{"formula": "clean (0001) surface of ruthenium in comparison with amorphous Al2O3 bearing 7.2 OH per square nanometer", "case": "initial uptake of isopropoxodimethylaluminium after the inhibitor acetic acid (100 Pa; a full layer wherever it stays), p_precursor = 10 Pa", "xc": "transition-state theory on r²SCAN+rVV10 (no better than guessing on published processes)", "remark": "this method missed its lab check on sticking probabilities; first steps on ideal surfaces, not a film's selectivity; one patch of a glass that a learned potential made; the limits are for a further step that takes 1 s or no time; the slab has a lower form; this approach missed its lab check on selectivity; uptake on Al2O3 may be too low; uptake on Ru(0001) may be too low", "lower estimate of log10 of the relative uptake rate, Ru(0001) vs. Al2O3, at T = 350 °C": 3.8, "upper limit of log10(R_Ru(0001)/R_Al2O3) for uptake at 350 °C": 4.9}
{"formula": "polar Pca2₁ phase of ZrO2 with 6.25 cat.% Ce", "case": "zero stress, single Zr30Ce2O64 SQS, homogeneous polarization switching via Pbcm, O ions crossing the cation planes", "xc": "HSE06 on r²SCAN+rVV10 geometries", "theoretical E_gap (at the transition state) [eV]": 4.04}